When orthorhombic CsNa2Cl3 (space group Immm) is calculated with r²SCAN+rVV10, the avg. Bader charge (Cs) is 0.86 e, the avg. Bader charge (Na) is 0.88 e and the avg. Bader charge (Cl) is -0.87 e.